First-principles data

crystal, space group, system, functional, result
MgHf3N4, Pm-3m, -, AM05, DOS within ~0.2 eV of EF 0.148 states/eV per atom
PTe, I4/mmm, -, LDA, DOS within ~0.2 eV of EF 0.368 states/eV per atom; ⟨vF⟩ 10.76 10⁵ m/s
LaAuZnAl2, I-4m2, -, GGA-PBEsol, DOS within ~0.2 eV of EF 0.409 states/eV per atom; Drude plasma energy ħω_p averaged over directions 5.219 eV; basal-plane Drude plasma energy ħω_p 5.050 eV; ωp ∥ c 5.542 eV; orientation-averaged ρλ product 13.96 10⁻¹⁶ Ω m²; resistivity–mean free path product in the basal plane 15.24 10⁻¹⁶ Ω m²
Al4AsSbBi2, P2/m, under an applied pressure of 0.5 GPa, LDA, DOS within ~0.2 eV of EF 0.436 states/eV per atom